{"formula": "hafnium titanium nitride (HfTi2N3)", "sg": "#139", "xc": "DFT-PBEsol", "remark": "doubtful", "bulk resistivity × MFP, c direction [10⁻¹⁶ Ω m²]": 18.56}